The removal of one surface atom as SiF(g) on silicon (100) surface, initially bare with p(2×2) buckled dimers, after adsorption of 0.8 × 10¹⁴ HF molecules/cm² (1.18 nm² supercell) was studied in HSE06//r²SCAN+rVV10 (remark: not checked against measurements; an upper bound), where its removal energy of the most easily removed site found, with surface species providing any ligands equals 6.04 eV.

Within DD-PBE0 + transition-state theory with r²SCAN prefactors, an O vacancy in amorphous InGaZnO4 (cooled at 270 K/ps) (168-atom sample no. 5) (remark: a learned potential made the glass; not checked against measurements; corrected for the glass's own relaxation; a lower path may be missing) is found to have an Ea(D) of the defect (q = +2, 100–400 °C) of 0.96 eV and a log10 of the diffusion prefactor in cm²/s (charge +2, 100 to 400 °C) of -2.7.

Within rev-vdW-DF2, decomposition of adsorbed Al(CH₃)₃Cl to adsorbed Al(CH₃)₂Cl and adsorbed CH₃ on Al/Co-terminated CoAl(110) (remark: this method puts whole depositions too far uphill) is found to have a ΔEr (each adsorbed species calculated separately) of -1.09 eV.

a free-standing (10-10) film of 6 cation layers cut from wurtzite (P63mc) ZnO (2×1 cell, with 1 NH3 taken up on each face per 34 Å² cell) was studied in r²SCAN on r²SCAN+rVV10 geometries (remark: not checked against measurements; sensitive to the arrangement of H), where its absolute value of the vacuum-level discontinuity across the film equals 0.03 eV.